DFT results

Sc4Se3S (Cmmm); r2SCAN meta-GGA; resistivity times mean free path along worst axis 25.6 ×10⁻¹⁶ Ω m²
Cr5C2 (C2/c); r2SCAN meta-GGA; resistivity times mean free path along worst axis 19.8 ×10⁻¹⁶ Ω m²; spin polarisation of current 16 %